{"compound": "C10H22", "space_group": "P-1", "method": "mBJ", "remark": "doubtful", "hole effective mass (harmonic mean over directions) [mₑ]": 3.528}